First-principles data

When NiAgCu12Ge2 in Imm2 (-1.2% biaxial strain in the (001) plane) is calculated with r²SCAN, the maximum first-shell bond length around copper is 2.691 Å and the ε$_{⊥}$ (normal to the (001) plane) is 1.268 %.
When Ga$_{2}$ZnCu in No. 63 (-1% biaxial strain in the (010) plane) is calculated with r²SCAN, the maximum first-shell bond length around copper is 2.660 Å and the ε$_{⊥}$ (normal to the (010) plane) is 0.621 %.
When Ni$_{3}$Cu$_{3}$V$_{2}$ in No. 47 is calculated with GGA-PBEsol, the maximum first-shell bond length around copper is 2.621 Å.
When CuNa$_{2}$SbS$_{4}$ in No. 38 (+1.5% biaxial strain in the (001) plane) is calculated with r²SCAN, the maximum first-shell bond length around copper is 2.445 Å and the ε$_{⊥}$ (normal to the (001) plane) is -2.189 %.
We ran HSE on CuInSnTeSe3 in P1 (-2.4% uniaxial strain along [010]) and found that its maximum first-shell bond length around copper is 2.608 Å and its avg. transverse strain ε$_{T}$ is 0.717 %.
We ran r²SCAN on Sr2CuF6 in Cmce (-1% uniaxial strain along [100]) and found that its maximum first-shell bond length around copper is 1.890 Å and its avg. transverse strain ε$_{T}$ is 0.352 %.
When V$_{4}$Ag$_{3}$CuO$_{12}$ in No. 71 is calculated with GGA-PBEsol, the maximum first-shell bond length around copper is 1.993 Å.
We ran r²SCAN on V4CuNi3 in Fmm2 (+1.5% biaxial strain in the (001) plane) and found that its maximum first-shell bond length around copper is 2.636 Å and its ε$_{⊥}$ (normal to the (001) plane) is -1.207 %.